According to ωB97X-D3(BJ), gaseous Ru(MeCp)2⁺ (doublet, cation of: bis(methylcyclopentadienyl)ruthenium) has a Hirshfeld charge q(Ru) of 0.49 e, a Hirshfeld charge on each methylcyclopentadienyl ligand of 0.26 e, a Hirshfeld spin population ρ_spin(Ru) of 0.91 and a Hirshfeld spin population on each methylcyclopentadienyl ligand of 0.04.